Calculated properties

At the DFT-PBEsol level, Ta2MoH2 (space group C2/m) shows a magnetic moment of 0.0 μB per atom.
At the DFT (LDA) level, BaBeCl4 (space group I41/a) shows an inverse absorption coefficient α⁻¹ at 30.4 nm from time-dependent density functional theory of 135.0 nm, an inverse absorption coefficient α⁻¹ at 58.4 nm from time-dependent density functional theory of 8.2 nm, a TD-DFT reflectivity R at λ = 30.4 nm of 0.46 %, a TD-DFT reflectivity R at λ = 58.4 nm of 12.7 % and a 1/e absorption depth at 30.4 nm normalised to that at 58.4 nm of 16.4.
According to DFT-r2SCAN, Li3As (space group P63/mmc) has an E_form of -0.8 eV/atom. In the lab, it shows a formation enthalpy of -340 kJ/mol.
At the r2SCAN+U level, VLi₂O₃ (space group Imm2, no. 44) shows a maximum atomic magnetic moment μ_max of 0.68 Bohr magnetons, a saturation magnetisation μ_0M_s of 0.00 T and an E(lowest non-FM order) − E(FM) of -9 meV per magnetic atom.